Calculated properties

| Crystal | Symmetry | System | Functional | Remark | Result |
|---|---|---|---|---|---|
| WRu8 | I4/mmm | - | PET-OMat-S (machine-learned potential) | - | minimum optical phonon frequency ω_min at the Γ point (imaginary modes negative) 115.2 cm-1 |
| Pt2NiIrAl6 | #156 | - | MACE-MPA-0 (machine-learned potential) | - | minimum optical phonon frequency ω_min at the Γ point (imaginary modes negative) 67.29 cm-1 |
| CsScSSe | #160 | - | SevenNet-l3i5 (machine-learned potential) | - | minimum optical phonon frequency ω_min at the Γ point (imaginary modes negative) 57.08 cm-1 |
| TiMo2 | #194 | - | HSE06 | - | minimum optical phonon frequency ω_min at the Γ point (imaginary modes negative) 101.9 cm-1 |
| Mn5Co6In | #65 | - | SevenNet-l3i5 (machine-learned potential) | - | minimum optical phonon frequency ω_min at the Γ point (imaginary modes negative) 50.34 cm-1 |
| Y2CS | R-3m | - | PET-MAD-S 1.6 (machine-learned potential) | - | minimum optical phonon frequency ω_min at the Γ point (imaginary modes negative) 142.2 cm-1 |
| MgHfRh4Zn2 | #123 | - | PET-MAD-S 1.6 (machine-learned potential) | - | minimum optical phonon frequency ω_min at the Γ point (imaginary modes negative) 97.41 cm-1 |
| Pd4Ag2ZnGa | #123 | - | PET-MAD-S 1.6 (machine-learned potential) | - | minimum optical phonon frequency ω_min at the Γ point (imaginary modes negative) 100.4 cm-1 |
| HfCr2In | #123 | - | PET-OMat-S (machine-learned potential) | not the ground state | minimum optical phonon frequency ω_min at the Γ point (imaginary modes negative) 112.9 cm-1 |
| InGaAl2Sb4 | P222 | - | MACE-MPA-0 (machine-learned potential) | - | minimum optical phonon frequency ω_min at the Γ point (imaginary modes negative) 29.59 cm-1 |
| CdMnAu2 | #225 | - | r2SCAN | - | minimum optical phonon frequency ω_min at the Γ point (imaginary modes negative) 76.66 cm-1 |
| hcp Ni | P63/mmc | -3% biaxial strain in the (10-10) plane, other dimensions held | PBEsol | - | minimum optical phonon frequency ω_min at the Γ point (imaginary modes negative) 158.7 cm-1 |
| Cr3Fe2Co2 | Cm | - | PET-OMat-S (machine-learned potential) | - | minimum optical phonon frequency ω_min at the Γ point (imaginary modes negative) 94.81 cm-1 |
| Ga2GeN | #194 | - | MACE-MPA-0 (machine-learned potential) | - | minimum optical phonon frequency ω_min at the Γ point (imaginary modes negative) -95.19 cm-1 |
| Fe6GaTl | #123 | - | PBEsol | - | minimum optical phonon frequency ω_min at the Γ point (imaginary modes negative) 93.06 cm-1 |
| AuGaCl4 | #82 | - | PBEsol | - | minimum optical phonon frequency ω_min at the Γ point (imaginary modes negative) -32.52 cm-1 |
| Pd3InSn2 | #187 | - | PET-OMat-S (machine-learned potential) | - | minimum optical phonon frequency ω_min at the Γ point (imaginary modes negative) 41.81 cm-1 |
| Lu9ZnGa2 | #65 | - | r2SCAN | - | minimum optical phonon frequency ω_min at the Γ point (imaginary modes negative) 61.91 cm-1 |
| Cr5Fe | #65 | - | PET-OMat-S (machine-learned potential) | - | minimum optical phonon frequency ω_min at the Γ point (imaginary modes negative) 166.4 cm-1 |
| Na4LiI5 | #166 | - | SevenNet-0 (machine-learned potential) | - | minimum optical phonon frequency ω_min at the Γ point (imaginary modes negative) 17.20 cm-1 |
| KIrS2 | P63/mmc | - | PBEsol | - | minimum optical phonon frequency ω_min at the Γ point (imaginary modes negative) 39.05 cm-1 |
| Cs3RbOI2 | #71 | - | MACE-MPA-0 (machine-learned potential) | - | minimum optical phonon frequency ω_min at the Γ point (imaginary modes negative) 31.67 cm-1 |
| Sn4TeS7 | #156 | +1.5% biaxial strain in the (0001) plane | rVV10 | - | minimum optical phonon frequency ω_min at the Γ point (imaginary modes negative) 60.51 cm-1 |
| MgLaPtIn3 | Pmma | - | MACE-MPA-0 (machine-learned potential) | - | minimum optical phonon frequency ω_min at the Γ point (imaginary modes negative) 54.14 cm-1 |
| AgCu3Al6 | #156 | - | PET-OMat-S (machine-learned potential) | - | minimum optical phonon frequency ω_min at the Γ point (imaginary modes negative) 60.86 cm-1 |
| LaScCu2O4 | #164 | - | SevenNet-l3i5 (machine-learned potential) | - | minimum optical phonon frequency ω_min at the Γ point (imaginary modes negative) 35.74 cm-1 |
| C8H6F3NO | #2 | at 3 GPa | PET-OMat-S+D3(BJ) (machine-learned potential) | - | minimum optical phonon frequency ω_min at the Γ point (imaginary modes negative) 57.69 cm-1 |
| CaInCl6 | #225 | - | PBEsol | - | minimum optical phonon frequency ω_min at the Γ point (imaginary modes negative) -27.94 cm-1 |
| USi3 | Pm-3m | +1% biaxial strain in the (001) plane | PET-OMat-S (machine-learned potential) | - | minimum optical phonon frequency ω_min at the Γ point (imaginary modes negative) 159.6 cm-1 |
| SrRhO3 | P63/mmc | - | PBEsol | - | minimum optical phonon frequency ω_min at the Γ point (imaginary modes negative) -65.57 cm-1; 589 nm reflectivity 19.70 %; index of refraction at 589 nm 2.588; Im(ñ) at 589 nm 0.133; index of refraction at 193 nm 1.675 |
| Ti5Ga6 | #65 | - | MACE-MPA-0 (machine-learned potential) | - | minimum optical phonon frequency ω_min at the Γ point (imaginary modes negative) 54.48 cm-1 |
| Pd5Ni7 | #65 | - | MACE-MPA-0 (machine-learned potential) | - | minimum optical phonon frequency ω_min at the Γ point (imaginary modes negative) 76.63 cm-1 |